Simulation summary

| formula | space group | theory | Js [T] | degree of spin polarisation at the Fermi energy [%] |
|---|---|---|---|---|
| Sr2CoTiO6 | P4/mmm | r²SCAN+U | 0.30 | 100 |